{"compound": "wurtzite MgSe", "space_group": "P63mc", "method": "r²SCAN+rVV10", "Mg–Se nearest-neighbor distance [angstrom]": 2.57}
{"compound": "monoclinic ZrO2", "space_group": "P21/c", "method": "r2SCAN", "Zr–O nearest-neighbor distance [angstrom]": 2.05}
{"compound": "Ti4CO5", "space_group": "C2/m", "method": "r²SCAN+U", "Ti–O nearest-neighbor distance [angstrom]": 1.91, "Ti–C nearest-neighbor distance [angstrom]": 2.08}
{"compound": "wurtzite gallium arsenide", "method": "r2SCAN", "Ga–As nearest-neighbor distance [angstrom]": 2.45}
{"compound": "monoclinic NiVO4", "space_group": "C2/m, No. 12", "method": "r²SCAN+U", "V–O nearest-neighbor distance [angstrom]": 1.62, "Ni–O nearest-neighbor distance [angstrom]": 1.86}
{"compound": "PdCrO2 delafossite", "method": "r²SCAN+U", "Cr–O nearest-neighbor distance [angstrom]": 1.97, "Pd–O nearest-neighbor distance [angstrom]": 2.01}
{"compound": "stannite Cu2HgGeTe4", "method": "r²SCAN+rVV10", "Cu–Te nearest-neighbor distance [angstrom]": 2.55, "Ge–Te nearest-neighbor distance [angstrom]": 2.63, "Hg–Te nearest-neighbor distance [angstrom]": 2.83}
{"compound": "tetragonal Ca2As", "space_group": "I4/mmm, No. 139", "method": "r²SCAN+rVV10", "Ca–As nearest-neighbor distance [angstrom]": 2.94}
{"compound": "rhombohedral ZrNb3C4", "space_group": "R-3m, No. 166", "method": "r2SCAN", "Nb–C nearest-neighbor distance [angstrom]": 2.25, "Zr–C nearest-neighbor distance [angstrom]": 2.32}
{"compound": "rhombohedral HfHSeI", "space_group": "R3m, No. 160", "method": "r²SCAN+rVV10", "Hf–H nearest-neighbor distance [angstrom]": 2.12, "Hf–Se nearest-neighbor distance [angstrom]": 2.69, "H–I nearest-neighbor distance [angstrom]": 2.89}
{"compound": "tetragonal MgTaN2", "space_group": "I41/amd, No. 141", "method": "r2SCAN", "Mg–N nearest-neighbor distance [angstrom]": 2.14, "Ta–N nearest-neighbor distance [angstrom]": 2.14}
{"compound": "Ca6SnO8", "space_group": "Fm-3m", "method": "r2SCAN", "Sn–O nearest-neighbor distance [angstrom]": 2.10, "Ca–O nearest-neighbor distance [angstrom]": 2.38}
{"compound": "Ti4GeC3", "space_group": "P63/mmc", "method": "r2SCAN", "Ti–C nearest-neighbor distance [angstrom]": 2.08, "Ti–Ge nearest-neighbor distance [angstrom]": 2.74}
{"compound": "9M-barium iridate", "method": "r2SCAN", "Ir–O nearest-neighbor distance [angstrom]": 2.01, "Ba–O nearest-neighbor distance [angstrom]": 2.63}
{"compound": "monoclinic Sr6PtN", "space_group": "C2/m, No. 12", "method": "r²SCAN+rVV10", "Sr–N nearest-neighbor distance [angstrom]": 2.64, "Sr–Pt nearest-neighbor distance [angstrom]": 2.95}
{"compound": "rhombohedral Hf3NbC4", "space_group": "R-3m, No. 166", "method": "r2SCAN", "Nb–C nearest-neighbor distance [angstrom]": 2.27, "Hf–C nearest-neighbor distance [angstrom]": 2.30}
{"compound": "LuV2O6", "space_group": "P-1", "method": "r²SCAN+U", "V–O nearest-neighbor distance [angstrom]": 1.69, "Lu–O nearest-neighbor distance [angstrom]": 2.18}
{"compound": "triclinic MnI2F", "space_group": "P-1, No. 2", "method": "r²SCAN+U+rVV10", "Mn–F nearest-neighbor distance [angstrom]": 1.96, "Mn–I nearest-neighbor distance [angstrom]": 2.73}
{"compound": "hexagonal C (carbon)", "space_group": "P6/mmm, No. 191", "method": "r²SCAN+rVV10", "distance between nearest carbon atoms [angstrom]": 1.42}
{"compound": "monoclinic NiAsO2", "space_group": "P2/c, No. 13", "method": "r2SCAN", "As–O nearest-neighbor distance [angstrom]": 1.85, "Ni–O nearest-neighbor distance [angstrom]": 2.04}
{"compound": "orthorhombic Nb2Pt3", "space_group": "Immm, No. 71", "method": "r2SCAN", "Nb–Pt nearest-neighbor distance [angstrom]": 2.77, "distance between nearest platinum atoms [angstrom]": 2.80}
{"compound": "TiP", "space_group": "P63/mmc", "method": "r2SCAN", "Ti–P nearest-neighbor distance [angstrom]": 2.44}
{"compound": "trigonal La3N2", "space_group": "P-3m1, No. 164", "method": "r²SCAN+rVV10", "La–N nearest-neighbor distance [angstrom]": 2.48}
{"compound": "pyrochlore gadolinium titanate", "method": "r2SCAN", "Ti–O nearest-neighbor distance [angstrom]": 1.96, "Gd–O nearest-neighbor distance [angstrom]": 2.20}
{"compound": "kappa-Co3AlC", "method": "r2SCAN", "Co–C nearest-neighbor distance [angstrom]": 1.86, "Co–Al nearest-neighbor distance [angstrom]": 2.63}
{"compound": "triclinic NbSe2ICl", "space_group": "P-1, No. 2", "method": "r²SCAN+rVV10", "distance between nearest selenium atoms [angstrom]": 2.29, "Nb–Cl nearest-neighbor distance [angstrom]": 2.59, "Nb–I nearest-neighbor distance [angstrom]": 2.99}
{"compound": "orthorhombic Ba4Cu", "space_group": "Cmce, No. 64", "method": "r²SCAN+rVV10", "Ba–Cu nearest-neighbor distance [angstrom]": 3.22}
{"compound": "orthorhombic UFeSi", "space_group": "Pnma, No. 62", "method": "r2SCAN", "Fe–Si nearest-neighbor distance [angstrom]": 2.42, "U–Fe nearest-neighbor distance [angstrom]": 2.75}
{"compound": "tetragonal Hg3CdS4", "space_group": "I-42m, No. 121", "method": "r²SCAN+rVV10", "Cd–S nearest-neighbor distance [angstrom]": 2.53, "Hg–S nearest-neighbor distance [angstrom]": 2.55}
{"compound": "Li2DyZrF8", "space_group": "I-4", "method": "r2SCAN", "Li–F nearest-neighbor distance [angstrom]": 1.88, "Zr–F nearest-neighbor distance [angstrom]": 2.21, "Dy–F nearest-neighbor distance [angstrom]": 2.26}
{"compound": "rhombohedral Ir2CuAl4", "space_group": "R-3m, No. 166", "method": "r2SCAN", "Ir–Al nearest-neighbor distance [angstrom]": 2.48, "Cu–Al nearest-neighbor distance [angstrom]": 2.61}
{"compound": "NiAs-type chromium(II) selenide", "method": "r2SCAN", "Cr–Se nearest-neighbor distance [angstrom]": 2.68}